First-principles data

An O atom (bonded to 3 In; 2.76 Å from the defect) at interstitial H (charge -1; as H on metal; nearest metals Ga at 1.6 Å, Ga at 2.6 Å, In at 2.7 Å, Zn at 2.9 Å and Ga at 3.0 Å) in amorphous InGaZnO4 was studied in LAK on r²SCAN geometries (remark: such values missed their lab check; a learned potential made the glass; usually not the lowest form at this charge), where its ¹⁷O quadrupolar coupling constant C_Q equals 4.33 MHz.